compound, case, method, remark, bond length C-H [Å], height above the adsorbate-free surface's top heavy atom [Å]
α-cristobalite SiO2(101) with 4.9 single silanols per nm², "C atom (in C10H10LaO3; bonded to H and 2 C; C-C 1.38 to 1.42 Å) of the adsorbed product of the step O-La(C5H5)2* + O3 → O-La(C5H5)(C5H5O3)* (earlier: LaCp3 binds at O-H and loses Cp as CpH), coverage 0.61 per nm²", r2SCAN+rVV10, the product may have lower forms, 1.09, 2.8